Simulation summary

amorphous 5:1:6 indium-gallium-zinc oxide, O atom (bonded to 2 In and 1 Zn; 2.87 Å from the defect) at an O vacancy holding two H (charge +2; as one H on metal and a hydroxyl; the missing O was bonded to 3 In; nearest metals In at 2.0 Å, In at 2.3 Å, In at 2.6 Å, In at 2.9 Å and In at 3.3 Å) / r2SCAN (remark: such values missed their lab check; a learned potential made the glass) / quadrupole coupling C_Q of ¹⁷O: 4.89 MHz / field-gradient asymmetry η: 0.57